Computed values

[HSE06] α-quartz GeO2 (P3121), oxygen–germanium divacancy (V_O–V_Ge), charge +1, spin 1/2, about C1 symmetry, nucleus: Ge with 4 O at 1.74 to 1.77 Å, 1.77 Å from the atom with the most spin (remark: the isotropic part lacks core polarization): ⁷³Ge A-tensor principal component with the smallest absolute value = 25.7 MHz, intermediate-magnitude principal value of the ⁷³Ge hyperfine tensor = 27.0 MHz, principal ⁷³Ge HFCC of greatest magnitude = 28.1 MHz
[HSE06] diamond-cubic Ge, substitutional Hg impurity (Hg_Ge), at the measured lattice, charge 0, spin 1, about C3v symmetry, nucleus: Ge with 4 Ge at 2.43 to 2.46 Å, 3.99 Å from the atom with the most spin, mean of 3 alike (remark: the ground state is unsure; probably depends on the cell's size; sensitive to the k-mesh; the isotropic part lacks core polarization): ⁷³Ge A-tensor principal component with the smallest absolute value = -0.25 MHz, intermediate-magnitude principal value of the ⁷³Ge hyperfine tensor = -0.41 MHz, principal ⁷³Ge HFCC of greatest magnitude = -1.77 MHz
[HSE06] zinc-blende SiGe, Mn atom occupying a Si lattice site (Mn_Si), an ordered alloy, charge +1, spin 1, about Td symmetry, nucleus: Ge with 4 Si at 2.40 to 2.41 Å, 6.07 Å from the atom with the most spin, mean of 12 alike (remark: may be spin-contaminated; the isotropic part lacks core polarization): ⁷³Ge A-tensor principal component with the smallest absolute value = -0.48 MHz, intermediate-magnitude principal value of the ⁷³Ge hyperfine tensor = -0.50 MHz, principal ⁷³Ge HFCC of greatest magnitude = 2.00 MHz
[HSE06] α-quartz SiO2, Hf–Ge complex (Hf_Si–Ge_Si), charge -1, spin 1/2, about C1 symmetry, nucleus: Ge with 4 O at 1.79 to 1.96 Å, part of the defect and with the most spin (remark: a lower, rearranged state exists; the isotropic part lacks core polarization): ⁷³Ge A-tensor principal component with the smallest absolute value = -767 MHz, intermediate-magnitude principal value of the ⁷³Ge hyperfine tensor = -769 MHz, principal ⁷³Ge HFCC of greatest magnitude = -818 MHz